First-principles data

adsorbate-free W(110), surface W atom (bonded to 10 W, and to O of the adsorbate; 0.1 Å above the adsorbate-free surface's top heavy atom) beside intact adsorbed H2O2, coverage 0.88 × 10¹⁴ cm⁻² | RPBE ΔSCF on r²SCAN+rVV10 geometries (remark: its lab check passed, but had no case like this; at best metastable, as a reacted form is lower) | W 4f7/2 BE (vs. E_F, one-point calibration to experiment) 31.39 eV | W 4f7/2 core-level shift with respect to the substrate line 0.00 eV